DFT results

| Crystal | Symmetry | System | Method | Remark | Result |
|---|---|---|---|---|---|
| TiCoSi | P-62m | +1.2% strain applied along the [11-20] axis | PET-MAD-S 1.6 (machine-learned potential) | - | elastic strain energy 1.109 meV atom⁻¹; uniaxial stress σ (positive in tension) 2.409 GPa |
| VP4 (vanadium tetraphosphide) | C2/c | - | rMS-RPBEl | doubtful: it includes the strain energy of another functional's geometry | formation energy -0.3 eV/atom |
| A15 Fe | Pm-3n | +1.2% biaxial strain in the (001) plane | PBEsol | - | min. optical phonon freq. at Γ (imag. as negative) 155.7 1/cm |
| Y2Rh2In | Immm | - | PBEsol | - | average DOS within approximately ±0.2 eV of the Fermi level 0.613 states/eV per atom; Hill shear modulus 35.28 GPa; VRH-averaged elastic modulus E 95.80 GPa; Hill-averaged Poisson ratio 0.358; longitudinal acoustic velocity (polycrystalline average) 4.460 km/s; polycrystalline transverse sound velocity 2.100 km/s |